First-principles data

CuPt-ordered Ga0.5Al0.5As, +0.75% uniaxial strain along [0001] | PBEsol | me* 0.06 m_e
SiO2 (Fddd), +1% biaxial strain in the (001) plane, other dimensions held | BLYP | me* 0.66 m_e [observed: SiO2 (amorphous): electron mass = 0.5 m_e (film, tunnelling effective mass, thermally grown thin oxide, Fowler-Nordheim tunnelling)]
hexagonal Sr6GaN5 (P6_3/mcm, no. 193), +3% biaxial strain in the (0001) plane | PBEsol | me* 0.28 m_e
hexagonal ordered W0.5Mo0.5Se2 (P-6m2, no. 187), -0.8% biaxial strain in the (0001) plane | LDA | me* 0.44 m_e
Cs2CuGaCl6 (P-3m1) | PBEsol | me* 0.85 m_e
tetragonal AuBS2 (I-42d, no. 122) | PBE+D3(BJ) | me* 0.21 m_e
tetragonal Pb2HfTiO6 (P4/mmm, no. 123) | LDA (remark: doubtful) | me* 0.72 m_e
monoclinic GaAlO3 (C2/m), +0.8% uniaxial strain along [100] | PBEsol | me* 0.31 m_e
CsCl-type caesium auride (Pm-3m, no. 221), at 1 GPa | LDA | me* 0.22 m_e
BaPbSn2O6 (P4/mmm), +1% uniaxial strain along [001] | r2SCAN | me* 0.25 m_e
Ba2Hf2O5S (I4/mmm), -2.25% uniaxial strain along [110] | PBE | me* 0.43 m_e
triclinic CdHg5Te6 (P1, no. 1) | r2SCAN | me* 0.34 m_e
hexagonal WMoS2Se2 (P-6m2, no. 187) | LDA (VWN) | me* 0.49 m_e
orthorhombic indium(II) sulfide (Pnnm, no. 58), +3.6% biaxial strain in the (100) plane, other dimensions held | PBE | me* 0.75 m_e [observed: unstrained InS (orthorhombic, Pnnm): electron mass = 0.4 m_e]
tetragonal CdSnO2 (P4mm, no. 99), at 4.5 GPa | r²SCAN+rVV10 | me* 0.33 m_e
InBN2 (Pmmn) | optB88-vdW | me* 0.24 m_e
6H-carborundum (P6_3mc, no. 186), -1.2% biaxial strain in the (11-20) plane | r²SCAN+D4 | me* 0.44 m_e [observed: unstrained SiC (6H, P63mc): electron mass = 0.61 m_e]
SnSi7C8 (R3m), +3.6% shear strain between [0001] and [1-100] | GFN1-xTB (tight binding) | me* 0.90 m_e
rhombohedral ordered AlAs0.25Sb0.75 (R3m, no. 160), +3% biaxial strain in the (0001) plane | PBE (remark: doubtful: the gap is so narrow that the bands may be inverted) | me* 0.09 m_e
NaAgTa2O6 (R3), at 2 GPa | mBJ | me* 0.60 m_e
Li5F3Cl2 (R-3m), at 1.5 GPa | rev-vdW-DF2 | me* 0.71 m_e
LaBiGa2O6 (P-3m1) | PBE | me* 0.54 m_e
MoS2, sheet, +2.4% biaxial strain in its plane | PBEsol | me* 0.40 m_e
orthorhombic ordered Zr0.5Ti0.5O2 (Pmma, no. 51) | r2SCAN | me* 0.78 m_e
orthorhombic ScPb2NbO6 (Pmm2, no. 25), -3% biaxial strain in the (010) plane, other dimensions held | PBE (remark: doubtful) | me* 0.75 m_e
hexagonal In2GaAlS6 (P-6m2, no. 187) | PBE+D3 | me* 0.10 m_e
cubic tricesium antimonide (Fm-3m, no. 225), -3% uniaxial strain along [110] | PBE | me* 0.16 m_e
orthorhombic ordered Hf0.75Zr0.25O2 (Pmm2, no. 25), +3% biaxial strain in the (010) plane, other dimensions held | PBEsol (remark: doubtful: the result may have an error that comes from the set-up or the analysis) | me* 0.90 m_e
monoclinic MgSnZn2O4 (C2/m, no. 12) | r2SCAN | me* 0.66 m_e
tetragonal Hf2N2O (I4/mmm, no. 139) | PBE+U (remark: doubtful) | me* 0.30 m_e
monoclinic RbCsAu6S4 (Cm, no. 8) | PBE | me* 0.37 m_e
hexagonal BaSrPt2O6 (P-6m2, no. 187) | optB88-vdW | me* 0.90 m_e